With HSE06, we obtain for rhombohedral CaO4U (remark: doubtful) a hole mass (harmonic mean over directions) of 1.664 m_e.
With r2SCAN+D3(BJ), we obtain for Ge3Si3N8 (space group Cc) (remark: doubtful) a hole mass (harmonic mean over directions) of 1.297 m_e.
Calculations on BiCsLiTl (space group R3m) with BEEF-vdW yield a hole mass (harmonic mean over directions) of 0.385 m_e.
Calculations on AgAl4Au3O8 (space group Imm2) with r²SCAN (remark: doubtful) yield a hole mass (harmonic mean over directions) of 0.481 m_e.
Calculations on Cd3S4Se2Zn3 (space group P1) with mTASK yield a hole mass (harmonic mean over directions) of 0.464 m_e.
With MVS, we obtain for a two-dimensional crystal of H2LiN (space group C2/c) (thickness 1 layer) a hole mass (harmonic mean over directions) of 1.155 m_e.
Calculations on BrI (space group Cmcm) with PBEsol+D3(BJ) yield a hole mass (harmonic mean over directions) of 1.308 m_e.
With LDA, we obtain for LiSe2V (space group R3m) a hole mass (harmonic mean over directions) of 1.274 m_e.
Calculations on BaCaP2Zn (space group Cmc21) with optB86b-vdW+U yield a hole mass (harmonic mean over directions) of 0.355 m_e.
Calculations on HgPF6Br (space group P1) with vdW-DF3-opt2 (remark: doubtful) yield a hole mass (harmonic mean over directions) of 5.512 m_e.
With r2SCAN+rVV10, we obtain for Bi3P4S4Sb (space group P1) a hole mass (harmonic mean over directions) of 0.349 m_e.
Calculations on Al2MnO8W (space group Cmmm) with r²SCAN (remark: doubtful) yield a hole mass (harmonic mean over directions) of 2.208 m_e.
Calculations on MgNiO3 (space group R-3) with r²SCAN (remark: doubtful) yield a hole mass (harmonic mean over directions) of 5.284 m_e.
Calculations on BeCdSi2P4 (space group I-4) with r²SCAN yield a hole mass (harmonic mean over directions) of 0.324 m_e, a shear modulus (Hill average) of 56.27 GPa, a Young's modulus (Hill average) of 139.9 GPa, an elastic constant C11 of 143.6 GPa, an elastic constant C12 of 60.65 GPa and an elastic constant C13 of 65.91 GPa.
Calculations on BiInS2Te (space group Pm) with r2SCAN+D3(BJ) (remark: doubtful) yield a hole mass (harmonic mean over directions) of 0.577 m_e.
With LDA, we obtain for a two-dimensional crystal of Ga2I6Sn (space group R3) (2-layer) a hole mass (harmonic mean over directions) of 5.543 m_e.
With r²SCAN, we obtain for a two-dimensional crystal of Cl6MgV2 (space group C2/m) (thickness 1 layer) (remark: not the ground state; doubtful) a hole mass (harmonic mean over directions) of 4.196 m_e.
Calculations on PtSe6Sn2 (space group P-31m) with vdW-DF2 yield a hole mass (harmonic mean over directions) of 0.310 m_e.
Calculations on KNaPdSe2 (space group Cmc21) with GGA-PBEsol yield a hole mass (harmonic mean over directions) of 1.696 m_e, a shear modulus (Hill average) of 15.58 GPa, a Young's modulus (Hill average) of 40.23 GPa, a Poisson's ratio (Hill average) of 0.291 and a longitudinal speed of sound in a polycrystal of 3.462 km/s.
Calculations on TiSi2C3 (space group P3m1) with vdW-DF3-opt1 yield a hole mass (harmonic mean over directions) of 0.746 m_e.
Calculations on As2OSSe (space group C2/m) with r2SCAN+D3(BJ) yield a hole mass (harmonic mean over directions) of 0.618 m_e.
With HSE06, we obtain for As8Ge2PbSnZn4 (space group C2) a hole mass (harmonic mean over directions) of 0.095 m_e and an energy of mixing from Zn2SnGeAs4 and Zn2PbGeAs4 in the I-4 structure of 0.944 meV/atom.
Calculations on MgPb3S4 (space group R-3m) with r2SCAN+rVV10+SOC (remark: doubtful: the gap is so narrow that the bands may be inverted) yield a hole mass (harmonic mean over directions) of 0.159 m_e.
Calculations on AlNaS3SeZn2 (space group Cm) with optB88-vdW (remark: doubtful) yield a hole mass (harmonic mean over directions) of 1.037 m_e.
Calculations on O3SnZr (space group R-3) with TASK yield a hole mass (harmonic mean over directions) of 0.614 m_e.
With GGA-PBEsol, we obtain for Au2Cs3I (space group C2/c) (remark: doubtful) a hole mass (harmonic mean over directions) of 1.207 m_e.
With LDA, we obtain for F6InMoZn (space group P312) a hole mass (harmonic mean over directions) of 4.037 m_e and a largest spin moment on one atom of 2.518 μB.
Calculations on Ag2CrF8Ga (space group Cmmm) with r2SCAN+rVV10 (remark: doubtful) yield a hole mass (harmonic mean over directions) of 3.587 m_e.
With LDA, we obtain for SSe5Sn3 (space group P31m) a hole mass (harmonic mean over directions) of 0.516 m_e.
With HSE06, we obtain for CoCuInNb (space group F-43m) (remark: doubtful) a hole mass (harmonic mean over directions) of 0.952 m_e.
With GGA-PBEsol, we obtain for Mg2AlIn3Te8 (space group C2) a hole mass (harmonic mean over directions) of 0.328 m_e and an energy of mixing from MgAl2Te4 and MgIn2Te4 in the Ama2 structure of 0.679 meV/atom.
With r²SCAN, we obtain for AsBiNa2Rb4 (space group C2/m) (remark: doubtful) a hole mass (harmonic mean over directions) of 0.820 m_e.